AuSrSi in I-4m2, no. 119 by DFT-r2SCAN → density 7.101 g cm⁻³, avg. NN distance r_NN 2.726 Å, a 4.404 Å, lattice parameter c 15.08 Å, avg. NN distance at the Au site (3 neighbors) 2.602 Å
RhLa2C in Immm, no. 71 by MACE-MPA-0 (machine-learned potential) → arithmetic mean of the Voigt and Reuss shear moduli 19.90 GPa, Hill Young's modulus E_H 53.62 GPa, Voigt-Reuss-Hill Poisson ratio ν_VRH 0.347, aggregate compressional wave velocity V_P 3.710 km s⁻¹, transverse acoustic velocity v_T in polycrystalline form 1.795 km s⁻¹, θ_D^el 201.7 K
NbCo4Al in F-43m, +0.75% uniaxial strain along [001] by LAK → density of states N(E) averaged over approximately E_F ± 0.2 eV 1.140 states/eV per atom
Cu2AgAu3 in P4/mmm, no. 123 by DFT-PBEsol → K_0 163 GPa
KTlSeS in Ima2 by DFT-PBEsol (remark: doubtful) → static dielectric constant κ 12.6
Al3Li4 in Immm, no. 71 by DFT-PBEsol → E_f -0.10 eV/atom
Nb2FeMn in Fm-3m by WC → magnetic moment 0.24 μ_B/atom
InPb3O in Pm-3m, no. 221 by SevenNet-0 (machine-learned potential) → stiffness matrix element C11 60.73 GPa, stiffness matrix element C12 23.50 GPa, stiffness matrix element C44 -1.88 GPa
In4PAsSb2 in R3m by DFT-r2SCAN → volume 31.1 Å³/atom
ordered HfSeTe0.25S0.75 in P3m1, no. 156 by rVV10 → computed energy gap 0.37 eV
monoclinic Y2O3 in C2/m, no. 12, under +3.38% shear between [100] and [010] by DD-RSH-CAM → computed energy gap 7.02 eV; vs expt.: unstrained Y2O3 (Ia-3): band gap 5.6 eV (approximate value)
ZnZrY2 in P4mm, no. 99, lattice fixed to that of Sc2ZrZn by DFT-r2SCAN (remark: doubtful) → electron-phonon resistivity at 300 K 122.9 micro-ohm cm
Ni10PdMn in C2/m, no. 12 by MACE-MPA-0 (machine-learned potential) → volume 11.5 Å³/atom
ordered Sr2MgSb0.5As1.5 in Cm, no. 8 by DFT-HSE06 (remark: doubtful: it includes the strain energy of another functional's geometry) → Sr2MgSb2–Sr2MgAs2 mixing energy (Cmc21 endmembers as reference) 4.025 meV/atom
Pt3PdFe4 in I4/mmm, no. 139 by HSEsol → density of states N(E) averaged over approximately E_F ± 0.2 eV 0.426 states/eV per atom, spin polarisation near the Fermi level -51.58 %, max. atomic spin moment m_s 3.474 μ_B
WMoPt4 in P4/mmm, +2.4% uniaxial strain along [001] by PBEsol+SOC → computed energy gap 0.00 eV
GaY4PS2 in P2/m, no. 10 by rev-vdW-DF2 (remark: doubtful: it includes the strain energy of another functional's geometry) → E_f -1.70 eV/atom
VNi2AgS4 in P-42m, no. 111 by MACE-MPA-0 (machine-learned potential) → arithmetic mean of the Voigt and Reuss shear moduli 11.74 GPa, Hill Young's modulus E_H 30.95 GPa, stiffness matrix element C11 66.83 GPa, stiffness matrix element C12 16.14 GPa, stiffness matrix element C13 14.73 GPa, stiffness matrix element C33 38.94 GPa
KMgBiCl6 in P312 by PET-MAD-S 1.6 (machine-learned potential) → E_f -1.78 eV/atom
ordered Ta0.75Nb0.25Se2 in R-3m, no. 166 by DFT (LDA) → volume 21.1 Å³/atom
Ta4CN3 in Cmm2 by PET-OMat-S (machine-learned potential) → E_f -1.03 eV/atom
ZrTaGa in Imma by DFT-PBEsol → density of states N(E) averaged over approximately E_F ± 0.2 eV 0.765 states/eV per atom, arithmetic mean of the Voigt and Reuss shear moduli 78.73 GPa, Hill Young's modulus E_H 200.4 GPa, ħω_p (directional average) 3.589 eV, direction-averaged ρλ 13.89 10⁻¹⁶ Ω m², Voigt-Reuss-Hill Poisson ratio ν_VRH 0.273
MnAuPt6 in Fm-3m, no. 225 by DFT-HSE06 (remark: not the ground state) → E_f -0.26 eV/atom
TiSTe in P-6m2, no. 187, lattice fixed to that of MoSTe by r2SCAN+rVV10 → density of states N(E) averaged over approximately E_F ± 0.2 eV 0.835 states/eV per atom
BaAs2P in C2/m, no. 12 by DFT-r2SCAN → a 11.89 Å, lattice parameter b 7.992 Å, lattice parameter c 4.983 Å, density 4.855 g cm⁻³, avg. NN distance r_NN 2.538 Å, conventional unit-cell parameter β 113.1 °
Ti2HfSn in Cmcm by PBEsol+DMFT → largest long-lived d-shell local moment in the paramagnetic state 0.170 μ_B, largest instantaneous d-shell magnetic moment 1.667 μ_B, quasiparticle mass enhancement 1.172
NiLaCa in I4mm, no. 107 by DFT-PBEsol → stiffness matrix element C33 48.74 GPa, stiffness matrix element C44 11.27 GPa, ħω_p (directional average) 3.338 eV, Drude plasma frequency for light polarized in the basal plane 3.505 eV, ω_p ∥ c 2.976 eV, direction-averaged ρλ 14.93 10⁻¹⁶ Ω m²
ordered InSe2.5S0.5 in P1, no. 1, uniaxially strained by +1% along [001] by rVV10 → lowest zone-center optical phonon frequency (negative if imaginary) 34.57 cm^-1
RhAgCaH6 in F-43m, no. 216 by RPA@r2SCAN → E_f -0.27 eV/atom
hexagonal ZnS, uniaxially strained by +2.25% along [1-100] by DFT-r2SCAN → total energy per atom referenced to zero strain 2.841 meV/atom, uniaxial stress (tension positive) 2.190 GPa
ordered CdS0.25Se0.5Te0.25 in I-4, no. 82 by DFT-PBEsol → volume 28.6 Å³/atom
PtPb2SeS2 in C2/c, no. 15 by DFT-r2SCAN → volume 24.0 Å³/atom